Calculated properties

Calculations on CoNi$_5$Cu$_4$ in P4/mmm with MACE-MPA-0 (machine-learned potential) yield a lowest optical phonon frequency at Γ (imaginary shown as negative) of 61.49 1/cm. With DFT-PBEsol, we obtain for Ca$_2$AlTaO$_6$ in P2$_1$/c a lowest optical phonon frequency at Γ (imaginary shown as negative) of 103.3 1/cm. With PET-OMat-S (machine-learned potential), we obtain for wolframite-type FeMoO4 in P2/c a lowest optical phonon frequency at Γ (imaginary shown as negative) of 101.8 1/cm. Calculations on Ti4ZnGeC2 in P-6m2 with DFT-PBEsol yield a lowest optical phonon frequency at Γ (imaginary shown as negative) of 90.27 1/cm. Calculations on MnSb$_2$ in Pa$\bar{3}$ with DFT-PBEsol yield a lowest optical phonon frequency at Γ (imaginary shown as negative) of 39.87 1/cm. With DFT-r2SCAN, we obtain for KRhTe2 in R3m a lowest optical phonon frequency at Γ (imaginary shown as negative) of 88.86 1/cm. Calculations on Ca3Cu4Ga4 in I-43m with MACE-MPA-0 (machine-learned potential) yield a lowest optical phonon frequency at Γ (imaginary shown as negative) of 71.38 1/cm. Calculations on FeNiSe$_4$ in C2/m with rVV10 yield a lowest optical phonon frequency at Γ (imaginary shown as negative) of 83.96 1/cm. With DFT-PBEsol, we obtain for BaYCo4P4 in P4/mmm a lowest optical phonon frequency at Γ (imaginary shown as negative) of 87.19 1/cm. Calculations on TaCo8 in I4/mmm with DFT-PBEsol yield a lowest optical phonon frequency at Γ (imaginary shown as negative) of 129.6 1/cm. With PET-OMAD-S (machine-learned potential), we obtain for AgIn$_2$AsSe$_2$ in I$\bar{4}$m2 a lowest optical phonon frequency at Γ (imaginary shown as negative) of 37.30 1/cm. Calculations on MnFe$_2$Ni in P$\bar{6}$m2 with MEAM (force field) yield a lowest optical phonon frequency at Γ (imaginary shown as negative) of 80.75 1/cm. Calculations on NbRh$_4$Al$_5$ in P4/mmm with PET-MAD-S 1.6 (machine-learned potential) yield a lowest optical phonon frequency at Γ (imaginary shown as negative) of 74.18 1/cm. With DFT-PBEsol, we obtain for Ti$_3$SnC in P4/mbm a lowest optical phonon frequency at Γ (imaginary shown as negative) of 81.50 1/cm. With MACE-MPA-0 (machine-learned potential), we obtain for InGa$_4$P$_2$Sb$_3$ in R3m a lowest optical phonon frequency at Γ (imaginary shown as negative) of 32.85 1/cm. With DFT-PBEsol, we obtain for Y$_8$InSe$_4$ in I4/m a lowest optical phonon frequency at Γ (imaginary shown as negative) of 20.18 1/cm. With DFT (LDA), we obtain for Ag$_4$Al in I4/m a lowest optical phonon frequency at Γ (imaginary shown as negative) of 88.60 1/cm. With SevenNet-l3i5 (machine-learned potential), we obtain for LaPbSbO$_6$ in P312 a lowest optical phonon frequency at Γ (imaginary shown as negative) of 83.01 1/cm. With DFT-PBEsol, we obtain for SrCaAg$_3$ in Cmcm a lowest optical phonon frequency at Γ (imaginary shown as negative) of 35.56 1/cm. With PET-OMAD-S (machine-learned potential), we obtain for NaCdAs in F$\bar{4}$3m a lowest optical phonon frequency at Γ (imaginary shown as negative) of 128.3 1/cm. Calculations on MgSc$_2$Zn in P4/mmm with PET-OMAD-S (machine-learned potential) yield a lowest optical phonon frequency at Γ (imaginary shown as negative) of 150.0 1/cm. Calculations on rhombohedral RbLi₂InCl₆ in #148 with PET-OMAD-S+D3(BJ) (machine-learned potential) yield a lowest optical phonon frequency at Γ (imaginary shown as negative) of 51.44 1/cm. With MEAM (force field), we obtain for Mn$_3$FeNi$_2$ in P4/mmm a lowest optical phonon frequency at Γ (imaginary shown as negative) of 131.8 1/cm. Calculations on Fe2PtNi in I4/mmm with EAM (force field) yield a lowest optical phonon frequency at Γ (imaginary shown as negative) of 137.8 1/cm. With SevenNet-0+D3(BJ) (machine-learned potential), we obtain for Cu2TeCl6 in R-3 a lowest optical phonon frequency at Γ (imaginary shown as negative) of 38.88 1/cm. Calculations on TaNb$_4$Mn$_5$ in P4/mmm with DFT-PBEsol yield a lowest optical phonon frequency at Γ (imaginary shown as negative) of 53.91 1/cm. With PET-OMat-S (machine-learned potential), we obtain for Y$_4$CS$_3$ in I4/mmm a lowest optical phonon frequency at Γ (imaginary shown as negative) of 89.70 1/cm. Calculations on TiTaIn$_2$ in P4/mmm with DFT-PBEsol yield a lowest optical phonon frequency at Γ (imaginary shown as negative) of 90.41 1/cm. Calculations on Al$_3$PAs$_2$ in Imm2 with MACE-MPA-0+D3(BJ) (machine-learned potential) yield a lowest optical phonon frequency at Γ (imaginary shown as negative) of 99.77 1/cm. With MACE-MPA-0 (machine-learned potential), we obtain for TiMnIrZn in F-43m a lowest optical phonon frequency at Γ (imaginary shown as negative) of 153.4 1/cm. Calculations on Ti$_2$CrCo in P4/mmm with DFT-PBEsol yield a lowest optical phonon frequency at Γ (imaginary shown as negative) of 160.3 1/cm. Calculations on RbAlO$_2$ in I$\bar{4}$2d with DFT-PBEsol yield a lowest optical phonon frequency at Γ (imaginary shown as negative) of 68.64 1/cm.